Calculated properties

| Compound | Symmetry | System | Theory | Remark | Result |
|---|---|---|---|---|---|
| CaCoO2 | P4/mmm | -1% uniaxial strain along [100] | PW91 | - | mean density of states in a window of roughly ±0.2 eV centred on EF 0.767 states/eV per atom; mean magnitude of the group velocity on the Fermi surface 2.669 10⁵ m/s; spin polarization around the Fermi energy -72.88 %; largest on-site spin moment 1.597 Bohr magnetons |
| ordered W0.5Mo0.5N | P3m1 | -0.75% (11-20) biaxial strain | GGA-PBE | - | mean density of states in a window of roughly ±0.2 eV centred on EF 0.673 states/eV per atom; E(ε) − E(0) 1.986 meV per atom; mean biaxial stress (tension positive) -3.467 GPa |
| IrAg2CuAl2 | P-4m2 | pressure: 12 GPa | GGA-PBEsol | - | mean density of states in a window of roughly ±0.2 eV centred on EF 0.320 states/eV per atom |
| Mn3Co3GaPb | P4mm | - | r²SCAN | - | mean density of states in a window of roughly ±0.2 eV centred on EF 0.737 states/eV per atom; spin polarization around the Fermi energy -45.30 %; largest on-site spin moment 3.481 Bohr magnetons |
| Sb2RuCoO6 | P4mm | pressure: 1 GPa | rev-vdW-DF2 | - | mean density of states in a window of roughly ±0.2 eV centred on EF 0.549 states/eV per atom; spin polarization around the Fermi energy -35.37 %; largest on-site spin moment 2.022 Bohr magnetons |
| HfZrSiGe | Pm | - | GGA-PBE | - | mean density of states in a window of roughly ±0.2 eV centred on EF 0.272 states/eV per atom |
| ordered HgS0.5Te0.5 | Pmmn | - | DFT-LDA | - | mean density of states in a window of roughly ±0.2 eV centred on EF 0.407 states/eV per atom |
| EuIn2Al2 | Imm2 | - | GGA-PBEsol | doubtful | mean density of states in a window of roughly ±0.2 eV centred on EF 0.384 states/eV per atom; spin polarization around the Fermi energy 29.47 % |
| θ-TaN | P-6m2 | +2.4% uniaxial strain along [1-100] | GGA-PBEsol | - | mean density of states in a window of roughly ±0.2 eV centred on EF 0.030 states/eV per atom; E(ε) − E(0) 10.85 meV per atom; stress along the uniaxial loading direction (positive for tension) 13.64 GPa |
| LuNbSi2 | Pmc21 | - | GGA-PBEsol | - | mean density of states in a window of roughly ±0.2 eV centred on EF 0.265 states/eV per atom |
| praseodymium oxybromide | P4/nmm | - | GGA-PBE | doubtful: the run may have ended in a false, metastable or unconverged electronic or spin state | mean density of states in a window of roughly ±0.2 eV centred on EF 2.396 states/eV per atom; spin polarization around the Fermi energy 100 %; largest on-site spin moment 1.890 Bohr magnetons |
| HfSnSe2Te2 | P3m1 | - | rev-vdW-DF2 | - | mean density of states in a window of roughly ±0.2 eV centred on EF 0.219 states/eV per atom |
| L12 TaCo3 | Pm-3m | - | GGA-PBE | - | mean density of states in a window of roughly ±0.2 eV centred on EF 0.981 states/eV per atom; mean magnitude of the group velocity on the Fermi surface 2.505 10⁵ m/s |
| rock-salt CdTe | Fm-3m | on the lattice of HgTe | WC | - | mean density of states in a window of roughly ±0.2 eV centred on EF 0.441 states/eV per atom; mean magnitude of the group velocity on the Fermi surface 5.815 10⁵ m/s |
| CrRu3Si4 | R3 | in the CrCo3Si4 lattice | GGA-PBEsol | - | mean density of states in a window of roughly ±0.2 eV centred on EF 0.599 states/eV per atom |
| CaSnO2Se | Amm2 | - | GGA-PBE | doubtful | mean density of states in a window of roughly ±0.2 eV centred on EF 0.064 states/eV per atom |
| WHfTe4 | - | two-dimensional structure | DFT-LDA | - | mean density of states in a window of roughly ±0.2 eV centred on EF 0.666 states/eV per atom |
| SbGaSe2Te | C2/m | +1% (100) biaxial strain | r2SCAN+D3(BJ) | - | mean density of states in a window of roughly ±0.2 eV centred on EF 0.263 states/eV per atom; mean biaxial stress (tension positive) 0.866 GPa |
| Y2Re4SiGeC2 | Amm2 | at 6 GPa | GGA-PBEsol | - | mean density of states in a window of roughly ±0.2 eV centred on EF 0.476 states/eV per atom |
| Li2MnFeO4 | I-4m2 | - | GGA-PBE | - | mean density of states in a window of roughly ±0.2 eV centred on EF 0.455 states/eV per atom; spin polarization around the Fermi energy -44.09 %; largest on-site spin moment 3.755 Bohr magnetons |
| InGa2P2Bi | P3m1 | - | GGA-PBEsol | - | mean density of states in a window of roughly ±0.2 eV centred on EF 0.093 states/eV per atom |
| antiperovskite Fe3ZnC | - | - | WC | - | mean density of states in a window of roughly ±0.2 eV centred on EF 0.698 states/eV per atom; spin polarization around the Fermi energy -69.53 %; largest on-site spin moment 1.421 Bohr magnetons |
| ZrCoSi4 | Amm2 | - | GGA-PBE | - | mean density of states in a window of roughly ±0.2 eV centred on EF 0.543 states/eV per atom |
| Si4GeCSn2 | Cm | +1.5% biaxial strain in the (001) plane | GGA-PBEsol | - | mean density of states in a window of roughly ±0.2 eV centred on EF 0.122 states/eV per atom; E(ε) − E(0) 4.105 meV per atom; mean biaxial stress (tension positive) 2.155 GPa |